When TiBr<sub>2</sub>Cl (Ama2, no. 40) is calculated with HSE12, the computed electronic band gap is 0.00 eV.